{"formula": "InGaZnO4 in a low-density amorphous state at 5.24 g/cm³", "case": "Zn atom (bonded to 4 O and 1 H; to 4 O without the defect; 1.94 Å from the defect) at an O vacancy holding one H (charge -1; as H on metal; the missing O was bonded to 1 In, 2 Ga and 1 Zn; nearest metals Zn at 1.6 Å, In at 2.0 Å, Ga at 2.3 Å, In at 3.2 Å and Ga at 3.4 Å)", "xc": "r2SCAN", "remark": "such values missed their lab check; a learned potential made the glass; it may ionize in a larger cell; metals trap two of the electrons, and in HSE06 such forms are almost never as stable as charge +1", "zinc-67 quadrupolar coupling C_Q [MHz]": 39.3, "quadrupole asymmetry parameter η": 0.14}
{"formula": "amorphous In-Ga-Zn oxide (In:Ga:Zn = 4:2:3)", "case": "Zn atom (bonded to 4 O at 1.94 to 2.14 Å), defect-free, quenched sample 4", "xc": "HSE06 on r2SCAN geometries", "remark": "such values missed their lab check; a learned potential made the glass", "zinc-67 quadrupolar coupling C_Q [MHz]": 25.0}